Simulation summary

formula  symmetry  system  method  result
Br$_{4}$F$_{2}$OsRb$_{2}$  No. 12  point defect Ta$_{Os}$, substitution level 1/4  r2SCAN+D3(BJ)-ATM  total spin moment per cell 6.991 μ_B; largest single-site spin moment (m$_{max}$) 1.146 μ_B
BiSe$_{4}$Te  No. 10  -  DFT-LDA  DOS within ~0.2 eV of E$_{F}$ 0.436 states/eV per atom
Cd$_{3}$Mg$_{2}$S$_{5}$  No. 44  -  PET-OMAD-S (machine-learned potential)  cell volume per atom 23.8 A^3/atom
AlAs$_{7}$Ga$_{3}$In$_{3}$  No. 1  point defect Al$_{Ga}^{×}$ (site 2 of 3), 28-site supercell, all Δμ = 0 relative to the elemental phases  HSE06 hybrid DFT  ΔE$_{f}$ -0.34 eV